DFT results

B4SbP3 (P-43m) / PET-MAD-S 1.6+D3(BJ) (machine-learned potential) / E_mix (ref. BP and BSb, both F-43m): 125.2 meV per atom